DFT results

According to r²SCAN+rVV10, C$_2$H$_7$N$_3$O$_3$ (#33) has an occupation n_2p per N atom of 3.5 and a centre of gravity of the occupied N 2p states with respect to the top of the valence band of -6.79 eV.